Computed values

## Al-doped monoclinic ZrO2 (P21/c) with Al on 12.5% of cation sites and charge-compensating vacancies on 3.12% of O sites, clamped to the polar phase's (001) plane at -2% biaxial strain, in its own lowest orientation, one quasi-random Zr28Al4O62 cell
DFT (r2SCAN) results
remark: not checked against measurements
minimum pseudocubic lattice parameter: 4.936 Å
intermediate pseudocubic lattice constant: 5.162 Å
largest of the three pseudocubic cell lengths: 5.327 Å

## antipolar Pbca Hf0.5Zr0.5O2 co-doped with 6.25% Sc on the cation sublattice and 3.12% Cl on the anion sublattice, stress-free, one quasi-random Hf15Zr15Sc2O62Cl2 cell
DFT (LDA) results
remark: not checked against measurements
minimum pseudocubic lattice parameter: 4.989 Å
intermediate pseudocubic lattice constant: 5.038 Å
largest of the three pseudocubic cell lengths: 5.220 Å

## polar orthorhombic (Pca21) ZrO2 with Ce on 12.5% of the cation sites, clamped to the polar phase's (111) plane at -2% biaxial strain, in its own lowest orientation, one quasi-random Zr28Ce4O64 cell
r²SCAN+rVV10 results
remark: not checked against measurements
minimum pseudocubic lattice parameter: 5.091 Å
intermediate pseudocubic lattice constant: 5.115 Å
largest of the three pseudocubic cell lengths: 5.255 Å

## orthorhombic Hf0.5Zr0.5O2 (space group Pbca, antipolar), clamped to the polar phase's (011) plane at +1% biaxial strain, in its own lowest orientation, one quasi-random Hf16Zr16O64 cell
DFT (r2SCAN) results
remark: not checked against measurements
minimum pseudocubic lattice parameter: 5.025 Å
intermediate pseudocubic lattice constant: 5.089 Å
largest of the three pseudocubic cell lengths: 5.319 Å